Computed values

* bare MgO(100), Si atom (bonded to 3 H and N, and to O of the surface) of intact adsorbed SiH3(NiPr2), coverage 0.71 per nm²: r2SCAN on r2SCAN+rVV10 geometries initial-state Bader charge of Si (no core hole) 2.88 e, atoms-in-molecules (AIM) charge on Si with the core vacancy present and its charge counted 2.33 e, adsorbate Bader electron gain in the core-hole state (overstates charge transfer) 0.28
* Cu2Al3 (P-3m1, no. 164), Cu vacancy (V_Cu): DFT (PBEsol) (remark: the same calculation in r2SCAN missed its lab check on diffusion in compounds; a lower path may exist) in-plane migration energy Em (⊥ c) 1.56 eV, Ea for diffusion in the a–b plane, formation energy included, stoichiometric material at 300 °C 1.78 eV, activation energy for migration along [001] 1.81 eV, Q∥c (formation plus migration), stoichiometric crystal at 300 °C 2.03 eV